Computed values

Within PET-OMAD-S (machine-learned potential), Si substituting for Ge (site 2 of 3) in LaYRh2Ge4 [C2/m] (1 in 16) is found to have an energy of substitution of -0.03 eV.
Cd substituting for Tl in TlTe [C2/c] (1 in 16) was studied in PET-OMAD-S (machine-learned potential), where its energy of substitution equals 0.10 eV.
Within r2SCAN, molybdenum at the iron position in Nb-V-Fe compound Nb₂V₃Fe [R-3m] (on 1 of 4 sublattice sites) is found to have an energy of substitution of -0.33 eV.
La substituting for Ta in Ta3Sn [Pm-3n] (1 in 24) was studied in r2SCAN, where its energy of substitution equals 2.35 eV.
Within r2SCAN+D3(BJ), Sc substituting for Hf (next to 2 S, 1 Se and 3 Te) in Hf3S2SeTe3 [Cm] (1 in 9) is found to have an energy of substitution of -0.49 eV.
Lead at the zinc position (site 2 of 2) in zinc diarsenide [P2₁/c] (on 1 of 8 sublattice sites) was studied in LDA (remark: doubtful: it includes the strain energy of another functional's geometry), where its energy of substitution equals 1.35 eV.
Within HSE06, Na substituting for Li in LiSr3NbO6 [R-3c] (1 in 4) (remark: doubtful: it includes the strain energy of another functional's geometry) is found to have an energy of substitution of 0.55 eV.
Within SCAN+rVV10, carbon at the sulfur position in germanium disulfide [P4₂/nmc] (on 1 of 16 sublattice sites) is found to have an energy of substitution of 4.62 eV.
Within SOGGA, silver at the gold position in La₂Ni₄AuSb₃ (lanthanum nickel gold antimonide) [P-4m2] (on 1 of 4 sublattice sites) is found to have an energy of substitution of 0.43 eV.
Within HSE06, hafnium at the calcium position in Ca₂Rh₄NiB₄ (calcium rhodium nickel boride) [Fmmm] (on 1 of 8 sublattice sites) is found to have an energy of substitution of 0.78 eV.
Hydrogen at the oxygen position (site 1 of 3) in silica [Ama2] (on 1 of 32 sublattice sites) was studied in PBEsol, where its energy of substitution equals 6.71 eV.
Aluminum at the nickel position (site 1 of 2) in Zr₂Ni₂P₃ (zirconium nickel phosphide) [P-1] (on 1 of 8 sublattice sites) was studied in PET-OMat-S (machine-learned potential), where its energy of substitution equals 0.96 eV.